Simulation summary

Calculations on an F atom (bonded to S, and to Al of the surface) of intact adsorbed SF6 on clean α-Al₂O₃(0001) surface (at a coverage of 0.73/nm²) with r2SCAN ΔSCF on r2SCAN+rVV10 geometries (remark: not checked against measurements; less sure, as electrons probably drifted into a level that the hole pulls down) yield a F 1s XPS chemical shift referenced to the F atom bonded to S in the free SF₆ molecule of -0.36 eV and a final-state term of ΔBE(F 1s) vs. gas-phase SF₆ (reference F bonded to S) of -1.53 eV.
With r2SCAN ΔSCF on r2SCAN+rVV10 geometries, we obtain for an F atom (bonded to Si of the surface) of reacted ClF3 (split into ClF2HO (with OH from the slab, with no bond to the surface) and F (on Si)) on silanol-terminated SiO₂ (α-cristobalite, (101) face) with 4.9 single ≡Si–OH sites per nm² (at a coverage of 0.61/nm²) (remark: not checked against measurements; other products may be lower) a F 1s core-electron binding energy (CEBE) shift referenced to the mean CEBE of the inequivalent F atoms attached to Cl in an isolated ClF₃ molecule of -0.63 eV, an initial-state part of the F 1s shift (relative to F bonded to Cl in gaseous ClF3, the mean over its unlike such atoms) of -0.78 eV and a final-state (screening) part of the F 1s shift (relative to F bonded to Cl in gaseous ClF3, the mean over its unlike such atoms) of 0.15 eV.